1. CaBe₂P₂ (P3̄m1): HSE calculated electronic band gap 1.37 eV
2. Sc₂HgB₃ (P3̄m1): r²SCAN calculated electronic band gap 0.00 eV
3. NaAuIn₃Bi (Cmcm): r²SCAN calculated electronic band gap 0.00 eV
4. CaEu2Ag2 (Cmmm): r²SCAN calculated electronic band gap 0.00 eV
5. KHf₂TiN₄ (R3m): r²SCAN calculated electronic band gap 0.00 eV
6. CuIn₄Nb₅O₂₀ (P2/c): HSE calculated electronic band gap 2.11 eV
7. cubic pyrochlore yttrium pyrogermanate: HSE calculated electronic band gap 5.29 eV
8. Na₂Mg₃Fe₅O₁₀ (P1̄): r2SCAN+U+rVV10 calculated electronic band gap 1.08 eV